Simulation summary

- diamond-cubic Ge [Fd-3m], Al on Ge's site, charge -1: DFT (r2SCAN) distance from Al to Ge (the 4 nearest Ge) 2.45 Å, stretching force constant between Al and Ge (the 4 nearest Ge) 7.1 eV/Å²